- Cu2GeS2Se [Imm2, orthorhombic], ε_biax = +0.5% in the (001) plane: GGA-PBEsol lowest ω_opt(Γ) (< 0 if imaginary) 67.37 1/cm
- ordered Ge0.1Si0.9 [I-4, tetragonal]: PET-OMAD-S (machine-learned potential) lowest ω_opt(Γ) (< 0 if imaginary) 140.2 1/cm, directionally averaged lattice thermal conductivity κL at 300 K 37.84 W m-1 K-1, phonon thermal conductivity perpendicular to the c-axis at 300 K 38.37 W m-1 K-1, c-axis lattice thermal conductivity at 300 K 36.77 W m-1 K-1, isotropic average of the lattice thermal conductivity tensor at 300 K in the absence of isotopic disorder 40.41 W m-1 K-1 [measured: Ge0.1Si0.9 (alloy, Fd-3m): thermal conductivity 10 W/(m K) (323 K, approximate value, thin film)]
- alpha-AgGaO2 [R-3m, rhombohedral], +2% [11-20] uniaxial strain, lateral dimensions fixed: PET-OMAD-S (machine-learned potential) lowest ω_opt(Γ) (< 0 if imaginary) 81.19 1/cm
- InGa4AsBi4 [R3m, rhombohedral]: r²SCAN (remark: metallic, and in good metals electrons carry most of the heat; the lattice part leaves out scattering by electrons, so may be too high) lowest ω_opt(Γ) (< 0 if imaginary) 21.65 1/cm, phonon thermal conductivity perpendicular to the c-axis at 300 K 3.853 W m-1 K-1
- Cr2Rh [Fd-3m, cubic]: r²SCAN lowest ω_opt(Γ) (< 0 if imaginary) 109.1 1/cm
- Nb2VZn [P4/mmm, tetragonal]: GGA-PBEsol lowest ω_opt(Γ) (< 0 if imaginary) 134.4 1/cm
- AgLi2PS4 [I-42m, tetragonal], applied [100]–[001] shear of +2.25%: PET-OMat-S (machine-learned potential) lowest ω_opt(Γ) (< 0 if imaginary) 51.31 1/cm
- W2TiMoSe8 [Pmm2, orthorhombic], applied [010]–[100] shear of +0.75%: GFN1-xTB (tight binding) (remark: doubtful: it relaxed to a cell whose proportions differ from the given one's by over 8%) lowest ω_opt(Γ) (< 0 if imaginary) 15.66 1/cm